Ca5Al6O14 (Cmc21); r²SCAN; calculated nonpolar reference bandgap 3.42 eV
Ba2Ti11O24 (P1); r²SCAN; calculated nonpolar reference bandgap 2.89 eV
Y3CuGeS7 (P63); r²SCAN; calculated nonpolar reference bandgap 0.31 eV
CaFeOSe (#36); r²SCAN; calculated nonpolar reference bandgap 1.35 eV
α-germanium nitride; r²SCAN; calculated nonpolar reference bandgap 2.67 eV
SrZnF₄ (#36); r²SCAN; calculated nonpolar reference bandgap 5.02 eV
Sr2InAlS5 (Cmc21); r²SCAN; calculated nonpolar reference bandgap 0.35 eV
GeTa₂O₆ (#9); r²SCAN; calculated nonpolar reference bandgap 2.68 eV
Mg2CoWO6 (R3); r2SCAN+U; calculated nonpolar reference bandgap 2.84 eV
CaSi₇N₁₀ (#7); r²SCAN; calculated nonpolar reference bandgap 4.30 eV
Nb₉O₂₁(PO₄) (#5); r²SCAN; calculated nonpolar reference bandgap 2.70 eV
LuY3O6 (C2); r²SCAN; calculated nonpolar reference bandgap 3.45 eV
VOF₃ (vanadium oxytrifluoride) (#36); r2SCAN+rVV10; calculated nonpolar reference bandgap 1.11 eV
K₂Zn₂Si₈O₁₉ (#5); r²SCAN; calculated nonpolar reference bandgap 0.94 eV
ScIn₂AlO₆ (#146); r²SCAN; calculated nonpolar reference bandgap 3.11 eV
SrCa(CO₃)₂ (#26); r²SCAN; calculated nonpolar reference bandgap 4.62 eV